First-principles data

r2SCAN-D4//ωB97X-D3(BJ) run on gas-phase dissociative ionization e⁻ + MeCH=NH → CH3CHN + H⁺ + 2 e⁻, parent molecule: ethanimine finished: thermochemical threshold energy at 0 K = 17.21 eV
ωB97M-V/SMD//B3LYP-D4 with no outer waters run on aqueous [Au(C₆H₅N₃)(OH)(H₂O)₂]²⁺ ion, square planar, singlet, ligand bound by 1 ring N, protonated at ring N; ligand, in any protonation state: benzotriazole finished: intrinsic atomic orbital charge on Au = 1.50 e, intrinsic atomic orbital charge on the benzotriazole ligand = 0.42 e, mean intrinsic atomic orbital charge per water ligand = 0.25 e, intrinsic atomic orbital charge on the hydroxide ligand = -0.41 e, intrinsic atomic orbital charge on the most positive H = 0.469 e
r2SCAN on HSE06 geometries run on monoclinic ZrO₂, complex formed by H at an interstitial site and H at an interstitial site, charge -1, spin 1/2, about C1 symmetry, nucleus: Zr with 7 O at 2.05 to 2.28 Å, 5.72 Å from the atom with the most spin (remark: this charge is never the stable one) finished: net spin on the atom (in its Voronoi cell) = 0.007 electrons
GGA-PBEsol run on wurtzite AlN with 25% Lu on the cation sublattice, σ = 0, monodomain, single SQS configuration, Al₃₆Lu₁₂N₄₈ (remark: not checked against measurements) finished: piezoelectric constant e33 = 2.09 C/m², piezoelectric constant e31 = -0.73 C/m², piezoelectric constant e15 = -0.32 C/m², piezoelectric constant e31,f of a clamped film = -1.81 C/m²
r2SCAN+rVV10//rev-vdW-DF2 run on CHNH₂(a) → CHNH(a) + H(a) on NiSi(111)-Ni/Si (remark: the same calculation in rev-vdW-DF2 missed its lab check) finished: activation barrier from the adsorbed reactant = 1.07 eV
r²SCAN run on gallium zinc oxide (amorphous, 1 Ga per 2 Zn), O atom (neighbours Zn at 1.95 Å (which has 4 O), Zn at 1.96 Å (4 O), Zn at 1.97 Å (5 O), Zn at 2.08 Å (5 O); 2.37 Å from the defect) at interstitial H (charge 0; as H on metal; nearest metals Zn at 1.9 Å, Zn at 1.9 Å, Zn at 2.8 Å, Ga at 2.9 Å and Ga at 3.4 Å) (remark: a learned potential made the glass; the structure isn't a minimum in HSE06; this form is never the stable one in HSE06) finished: net s spin on the atom (in its PAW sphere) = 0.007 electrons, net p spin on the atom (in its PAW sphere) = 0.159 electrons
GGA-PBEsol run on wurtzite GaN with 41.7% Sc on the cation sublattice, (0001) film, 0% biaxial strain, one Ga₂₈Sc₂₀N₄₈ SQS, single-domain (remark: not checked against measurements) finished: elastic constant C11 = 262 GPa, elastic constant C12 = 138 GPa, elastic constant C13 = 124 GPa, elastic constant C33 = 191 GPa, elastic constant C44 = 71 GPa
ωB97M-V//r2SCAN+rVV10 run on bare monoclinic HfO2(-111), etch step *Hf + *OH + HCl(g) → *Hf-Cl + H2O(g) (HCl turning OH into H2O; once the site has reacted with 1 HCl), 1.31 nm² cell (remark: not checked against measurements; a barrierless path may exist) finished: activation barrier (from the adsorbed state) = 0.12 eV, transition-state energy (relative to the separated reactants) = -0.31 eV, reverse barrier (from the adsorbed products) = 0.48 eV
r2SCAN on HSE06 geometries run on zinc blende SiGe, F at an interstitial site, chemically ordered alloy, defect charge 0, total spin 1/2, approximate point group Cs (remark: this charge is never the stable one) finished: net spin on all the F atoms = 0.04 electrons, net spin on all the Ge atoms = 0.55 electrons, net spin on all the Si atoms = 0.42 electrons
transition-state theory on optB88-vdW//r2SCAN+rVV10 run on Si(100)-p(2×2) (bare surface, buckled dimers), reaction Si2H6 → SiH2(SiH3)* + H*, 1.18 nm² surface unit cell, gas-phase pressure of 10 Pa (remark: r2SCAN+rVV10 missed its lab check on sticking probabilities; a lower path may exist; the product can fall back, so it assumes a further step that takes 1 s) finished: log10 of the net rate per site in s⁻¹, ignoring competing reactions (150 °C) = 4.4, log10 of the net rate per site in s⁻¹, ignoring competing reactions (250 °C) = 3.8, log10 of the net rate per site in s⁻¹, ignoring competing reactions (350 °C) = 3.1, log10 of the net rate per site in s⁻¹, ignoring competing reactions (450 °C) = 1.7
HSE06-D3(BJ)//r2SCAN+rVV10 run on OH-terminated amorphous Ta₂O₅ (4.7 OH nm⁻²), tetrakis(ethylmethylamido)hafnium adsorbed, 1.27 nm² supercell (remark: not checked against measurements; crowded by its periodic images; one patch of a glass that a learned potential made; the slab has a lower form) finished: molecular adsorption energy (negative if bound) = -2.26 eV
r2SCAN + a Boltzmann size-effect model run on antifluorite Rh₂P, single-crystalline, (111) top surface, in-plane current with I ⟂ [101̄], specularity parameter p = 0 at all surfaces (remark: not checked against measurements; its bulk resistivity comes from a calculation that missed its lab check) finished: thin-film resistivity at 295 K (5 nm thick) = 12.0 μΩ cm, thin-film resistivity at 295 K (10 nm thick) = 8.28 μΩ cm, thin-film resistivity at 295 K (20 nm thick) = 6.14 μΩ cm
ωB97M-V//ωB97X-D3(BJ) run on gaseous AlMe2Et, name: ethyldimethylaluminium (remark: the ion is at best metastable) finished: Al 3p share of the extra electron's orbital in the relaxed anion = 58 %, Al 3s share of the extra electron's orbital in the relaxed anion = 13 %, H 1s share of the extra electron's orbital in the relaxed anion = 7 %, C 2p share of the extra electron's orbital in the relaxed anion = 5 %, share of the extra electron's orbital in the relaxed anion that lies outside the free atoms' occupied shells = 13 %, root-mean-square radius of the extra electron's orbital in the relaxed anion = 2.6 Å
rev-vdW-DF2 run on formation of SiH* and H* from SiH₂* on the Co/Si-terminated CoSi(100) slab at an initial coverage of 12.8 Si* per nm², surface cell area 1.17 nm² (remark: this method missed its lab check on clean surfaces' barriers; the surface itself rearranges; the layer rearranges into a higher form than its reference, and a lower one may exist) finished: reverse activation barrier from the separately adsorbed products = 0.61 eV
r2SCAN+rVV10//rev-vdW-DF2 run on Ru/Si-terminated CsCl-structured RuSi(110) with adsorbed cyclo[C(CCH₂)CCHCHCH] (remark: the same calculation in rev-vdW-DF2 missed its lab check) finished: formation energy (against CH4(g) and H2(g)) = 8.71 eV
rev-vdW-DF2 run on the reaction AlHF* → AlF* + H* on Rh(111) (remark: this method puts whole depositions too far uphill; a bond is so stretched that an adsorbate may be little more than its pieces) finished: reaction energy (each species adsorbed separately) = -0.08 eV
transition-state theory on rev-vdW-DF2//r2SCAN+rVV10 run on a-Si₃N₄ slab terminated by NH₂ (4.3 nm⁻²) and NH (4.3 nm⁻²), MoOF4 adsorbed on a full inhibitor layer of acetylacetone (enol) (bound by Hacac + NH2* → C5H7O2* + NH3; 3.4 per nm²), 1.16 nm² supercell (remark: not checked against measurements; one patch of a glass that a learned potential made; the slab has a lower form; with estimated vibrations) finished: Arrhenius activation energy of molecular desorption (400 °C) = 1.02 eV, log10 of the rate constant of molecular desorption in s⁻¹ (250 °C) = 6.1, log10 of the rate constant of molecular desorption in s⁻¹ (400 °C) = 8.3, log10 of the rate constant of molecular desorption in s⁻¹ (550 °C) = 9.6
PBE0-D3(BJ)//ωB97X-D3(BJ) run on dissociative attachment of a free electron to Te(SiH₃)Cl (gas phase, products Te(SiH₃)⁻ and Cl) (remark: not checked against measurements) finished: thermochemical threshold energy at 0 K = 0.19 eV
r²SCAN run on amorphous In-Ga-Zn oxide (In:Ga:Zn = 1:3:2), H atom (neighbours Zn at 1.62 Å (which has 3 O), In at 2.17 Å (4 O); nearest O at 2.25 and 2.39 Å) at interstitial H (charge 0; as H on metal; nearest metals Zn at 1.6 Å, In at 2.2 Å, Ga at 2.5 Å, Ga at 3.1 Å and Ga at 3.2 Å) (remark: a learned potential made the glass; the structure isn't a minimum in HSE06; this form is never the stable one in HSE06) finished: net s spin on the atom (in its PAW sphere) = 0.066 electrons
r2SCAN+rVV10 run on Pca2₁ Hf₀.₅Zr₀.₅O₂ with 12.5% Ga on cation sites, compensated by vacancies on 3.12% of O sites, cell and ions relaxed to zero stress, single Hf₁₄Zr₁₄Ga₄O₆₂ SQS cell finished: density = 7.861 g/cm³, effective polar phonon frequency = 289 cm-1
rev-vdW-DF2 run on ZrCl4 adsorbed on Si-terminated ZrSi2(021) (axes c < a < b) finished: zero-point energy change on adsorption = 0.03 eV, net Bader charge on the adsorbate = -0.54 e, work function change on adsorption (one adsorbate per 0.92 nm²) = 0.89 eV, highest harmonic wavenumber of the adsorbate = 360 cm-1
PBEsol + Boltzmann transport with a constant mean free path run on Ni₂ZrSn (Fm3̄m), r²SCAN geometry (remark: the same calculation in r2SCAN missed its lab check) finished: apparent carrier density from the size of the mean Hall coefficient at 295 K = 1.96 ×10²² cm⁻³, Hall mobility at 295 K per nm of mean free path = 2.36 cm²/(V s)
transition-state theory with Eckart tunneling on ωB97M-V//ωB97X-D3(BJ) run on the gas-phase ligand exchange PtCl2(CO)2 + Zn(C2H5)2 → Pt(C2H5)Cl(CO)2 + Zn(C2H5)Cl (remark: not checked against measurements) finished: log10 of the reaction probability per collision (100 °C, high-pressure limit) = -9.6, log10 of the reaction probability per collision (200 °C, high-pressure limit) = -9.0, log10 of the reaction probability per collision (300 °C, high-pressure limit) = -8.5, log10 of the reaction probability per collision (400 °C, high-pressure limit) = -8.2
r²SCAN run on indium zinc oxide (amorphous, 2 In per 1 Zn), In atom (bonded to 6 O; 3.85 Å from the defect) at an O vacancy holding two H (charge 0; as two H on metals; the missing O was bonded to 4 In; nearest metals In at 2.1 Å, In at 2.2 Å, In at 2.7 Å, In at 3.0 Å and In at 3.5 Å) (remark: not checked against measurements; a learned potential made the glass; the structure isn't a minimum in HSE06; with the core hole its sign may differ) finished: initial-state In 1s binding-energy shift (relative to its element's mean in the defect-free film) = 0.25 eV, initial-state In 1s binding-energy shift (relative to the same atom without the defect) = 0.06 eV
r2SCAN+rVV10//rev-vdW-DF2 run on NH₂ adlayer on the Si-terminated IrSi(011) surface (axes b < a < c), surface cell area 1.57 nm² (remark: not checked against measurements; the surface itself rearranges) finished: mean formation energy per adsorbate (7.6 per nm², against NH3(g) and H2(g)) = -0.74 eV, mean formation energy per adsorbate (10.2 per nm², against NH3(g) and H2(g)) = -0.56 eV, mean formation energy per adsorbate (12.7 per nm², against NH3(g) and H2(g)) = -0.38 eV, mean formation energy per adsorbate (13.3 per nm², against NH3(g) and H2(g)) = -0.32 eV
PBE0-D3(BJ) run on gaseous Bi(vinyl)3 finished: Bi-C distance (centre to ligand) = 2.235 Å, intrinsic atomic orbital charge on the central Bi = 0.72 e, Bader charge on the central Bi = 1.01 e
r2SCAN+rVV10 run on Ta(OMe)5 adsorbed on bare Cu(111), coverage 0.67 × 10¹⁴ cm⁻², molecular state finished: shortest bond from adsorbate Ta to surface Cu = 2.81 Å, shortest bond from adsorbate O to surface Cu = 2.10 Å, largest change in Ta-O bond length on adsorption = 0.094 Å, largest change in C-O bond length on adsorption = 0.021 Å
ωB97M-V//ωB97X-D3(BJ) run on the gas-phase dissociation Si(O)MeF → SiMeF + O (remark: not checked against measurements) finished: bond dissociation energy at 0 K = 6.13 eV
HSE run on zinc blende BP, H at an interstitial site finished: distance from the H atom to its nearest neighbour, B (charge +1) = 1.26 Å, distance from the H atom to its nearest neighbour, B (charge 0) = 1.23 Å
HSE run on GaN, complex formed by B substituting for Ga and a N interstitial, charge 0, spin 1/2, about Cs symmetry, nucleus: Ga with 4 N at 1.94 to 1.97 Å, 4.28 Å from the atom with the most spin, mean of 2 alike (remark: the isotropic part lacks core polarization) finished: principal ⁶⁹Ga hyperfine value (smallest in size) = 11.9 MHz, principal ⁶⁹Ga hyperfine value (middle in size) = 12.1 MHz, principal ⁶⁹Ga hyperfine value (largest in size) = 16.5 MHz
r2SCAN+rVV10 run on oxygen vacancy near the interface of germanium (001) with GeO₂, 5.1 Å into the amorphous GeO2 from interface 2, total charge 0, reaction: Ge-Ge + H2 → Ge-H + H-Ge (remark: one path at one site in one model; may include a change elsewhere in the stack; not checked against measurements) finished: forward barrier = 1.54 eV, reverse barrier = 2.41 eV, reaction energy (final less initial state) = -0.86 eV
HSE06 on r2SCAN geometries run on amorphous InGaZnO4 (cooled at 3 K/ps), O atom (bonded to 2 Ga and 1 Zn; 2.92 Å from the defect) at an O vacancy holding one H (charge -1; as H on metal; the missing O was bonded to 1 Ga and 2 Zn; nearest metals Ga at 1.8 Å, Zn at 2.0 Å, Zn at 2.7 Å, Ga at 3.0 Å and Ga at 3.3 Å) (remark: such values missed their lab check; a learned potential made the glass; metals trap two of the electrons, and in HSE06 such forms are almost never as stable as charge +1; includes a lasting rearrangement of the glass) finished: quadrupole coupling C_Q of ¹⁷O = 5.84 MHz